Calculated properties

crystal  space group  functional  electronic DOS in a window of about ±0.2 eV centered on the Fermi energy [states/eV per atom]  mean magnitude of the group velocity on the Fermi surface [10⁵ m/s]
SrPd  Cmcm  DFT-HSE06  0.247  4.444